First-principles data

Calculations on CaPdZnGa2 [I-4m2] with r²SCAN-L (remark: doubtful: it includes the strain energy of another functional's geometry) yield an energy of formation of -0.53 eV/atom.